Crystal  Method  Remark  Formation energy [eV]
threefold-coordinated O adjacent to Sn and Nb in HfO₂ at Δμ(O) = −3 eV  VASP (PBEsol, Makov-Payne)  Fermi level 2 eV below the conduction edge  -0.0938